Simulation summary

At the HSE06+D3 level, In5GaTeSe5 (Cm) shows a mean spacing of the layers of 8.657 Å. According to DFT-LDA, Bi(Sn) (site 2 of 2) in HfNbSn2S8 (P3m1) (1 in 6) (remark: doubtful: it includes the strain energy of another functional's geometry) has a substitution energy of 1.4 eV. According to PET-OMat-S (machine-learned potential), Y(i) (q = 0) in Mg3Y3PdGa2 (P31m) (27-atom cell, from the pure elements) (remark: doubtful: a label or description may not fit the structure that was computed) has a formation energy of 2.5 eV. At the GW (G₀W₀@PBEsol) level, Nb substituting for V in ScAgV2O7 (C2) (1 in 6) shows a calculated widest gap near the Fermi level of 4.382 eV and a calculated gap between filled and empty levels of 4.382 eV. According to HSEsol, the (100) surface of BaAg2BiAs (P4/nmm) (7.0 Å film) (remark: doubtful) has a density of states within about 0.2 eV of the Fermi level of 0.387 states/eV per atom. At the optB88-vdW level, Te(Br) in Cs2GeCl5Br (I4mm) (1 in 4) (remark: doubtful) shows a calculated widest gap near the Fermi level of 0.527 eV. At the optB86b-vdW level, P(Se) (site 3 of 4) in TiSnS2Se2 (P3m1) (1 in 16) (remark: doubtful: the moment doesn't fit the electron count, so bands are partly filled on this k-mesh) shows a net spin moment of the cell of 0.705 μB and a largest spin moment on one atom of 0.097 μB. According to DFT (PBEsol), Te substituting for P in CuPN2 (I-42d) (1 in 8) has a net spin moment of the cell of 0.910 μB and a largest spin moment on one atom of 0.109 μB. According to DFT (PBEsol), Li3AlGa2O6 (C2/m) has a bulk modulus of 138 GPa. At the DFT (r2SCAN) level, a neutral Rh-on-Mg antisite in MgRh2PdB (P4/mmm) (30-atom cell) shows a density of states within about 0.4 eV of the Fermi level of 0.724 states/eV per atom. According to DFT (r2SCAN), the (100) surface of MgNi2P2 (I4/mmm) (7.6 Å film) has a calculated band gap of 0.0 eV. According to HSEsol, Ti6PdAu (Pm-3) has a density of states within about 0.4 eV of the Fermi level of 0.803 states/eV per atom. At the DFT (r2SCAN) level, Ni3Bi2Se2 (C2/m) shows a lattice constant a of 11.23 Å, a lattice constant b of 8.195 Å and a lattice constant c of 8.096 Å. At the hybrid DFT (HSE06) level, WSnS4 (Pmmn) (remark: doubtful: it includes the strain energy of another functional's geometry) shows a formation energy of -0.3 eV per atom. According to DFT (r2SCAN), Nb(Hf) in ScHf2Co4Si4 (C2/m) (1 in 6) has a lattice constant a of 7.449 Å, a lattice constant b of 12.47 Å, a lattice constant c of 3.742 Å, a mean distance from the doped site to its 12 nearest neighbours of 2.730 Å and a change in volume per atom of -0.673 %. At the DFT (PBEsol) level, Bi substituting for Sn in Sr4SnO6 (R-3c) (1 in 4) (remark: doubtful) shows a calculated widest gap near the Fermi level of 1.605 eV.